HfSeTe (space group I2_12_12_1)
functional: B1WC
strong-absorption onset (α = 10 μm⁻¹): 2.697 eV
R(589 nm): 21.80 %
optical constant n at 589 nm: 2.752
imaginary refractive index (589 nm): 0.000
optical constant n at 193 nm: 1.701
imaginary refractive index (193 nm): 1.566